When F6InSn (Fm-3m, cubic) is calculated with DFT-r2SCAN, the electrons per atom (filled shells, Sn 5p) is 0.7, the band centre from the Fermi level (filled shells, Sn 5p) is -7.85 eV, the electrons per atom (filled shells, F 2p) is 5.6 and the band centre from the Fermi level (filled shells, F 2p) is -6.47 eV.

When GeMg3Rh4 (P4/mmm, tetragonal) is calculated with DFT-r2SCAN, the electrons per atom (filled shells, Rh 4d) is 8.7, the band centre from the Fermi level (filled shells, Rh 4d) is -2.20 eV, the electrons per atom (filled shells, Ge 4s) is 1.4, the band centre from the Fermi level (filled shells, Ge 4s) is -9.47 eV, the electrons per atom (filled shells, Ge 4p) is 2.9 and the band centre from the Fermi level (filled shells, Ge 4p) is -4.16 eV.

When Al2GaPd4Y (R-3m, rhombohedral) is calculated with DFT-r2SCAN, the electrons per atom (filled shells, Ga 4p) is 2.1, the band centre from the Fermi level (filled shells, Ga 4p) is -4.62 eV, the electrons per atom (filled shells, Al 3p) is 2.2 and the band centre from the Fermi level (filled shells, Al 3p) is -3.34 eV.

When C12H13N3O5 (P-1, triclinic) is calculated with r2SCAN+rVV10, the electrons per atom (filled shells, N 2p) is 2.8 and the band centre from the valence band top (filled shells, N 2p) is -6.70 eV.

We ran r2SCAN+U on NpO12Y6 (R-3, rhombohedral) and found that its electrons per atom (filled shells, Y 4d) is 1.2, its band centre from the valence band top (filled shells, Y 4d) is -2.11 eV, its electrons per atom (filled shells, Np 6d) is 1.7, its band centre from the valence band top (filled shells, Np 6d) is -3.37 eV, its electrons per atom (filled shells, Np 5f) is 3.5 and its band centre from the valence band top (filled shells, Np 5f) is -1.42 eV.

We ran DFT-r2SCAN on FeGe2Zr6 (P-62m, hexagonal) and found that its electrons per atom (filled shells, Ge 4p) is 3.1 and its band centre from the Fermi level (filled shells, Ge 4p) is -2.61 eV.

When Ge5Mg9 (R-3, rhombohedral) is calculated with DFT-r2SCAN, the electrons per atom (filled shells, Ge 4s) is 1.7, the band centre from the valence band top (filled shells, Ge 4s) is -8.55 eV, the electrons per atom (filled shells, Ge 4p) is 4.3 and the band centre from the valence band top (filled shells, Ge 4p) is -2.55 eV.

When Rb2LiHgCl5 (Cmc21) is calculated with r2SCAN+rVV10, the electrons per atom (filled shells, Rb 4p) is 6.0, the band centre from the valence band top (filled shells, Rb 4p) is -8.40 eV, the electrons per atom (filled shells, Hg 5d) is 10, the band centre from the valence band top (filled shells, Hg 5d) is -5.00 eV, the electrons per atom (filled shells, Cl 3p) is 5.7 and the band centre from the valence band top (filled shells, Cl 3p) is -1.16 eV.